An ordered monolayer of the phosphonic acid C4H11O3P (R-PO(OH)2 → RPO3H* + ½ H2, R = butyl) on bare (0001)-oriented ruthenium surface (4.54 molecules/nm², 2 per cell) was studied in BEEF-vdW on rev-vdW-DF2 geometries (remark: this kind of calculation missed its lab check; such changes were mostly too negative), where its work-function modification Δϕ due to the coating equals -2.51 eV. An ordered monolayer of the phosphonic acid C4H11O3P (R-PO(OH)2 → RPO3* + H2, R = butyl) on bare (0001)-oriented cobalt surface (3.17 molecules/nm², 1 per cell) was studied in r²SCAN+rVV10 on rev-vdW-DF2 geometries (remark: this kind of calculation missed its lab check; such changes were mostly too negative), where its work-function modification Δϕ due to the coating equals -1.39 eV.